Simulation summary

Fe in Fm-3m / MACE-MPA-0 (machine-learned potential) / bulk elastic modulus 64 GPa; vs experiment: Fe (bcc, Im-3m): bulk modulus = 168.3 GPa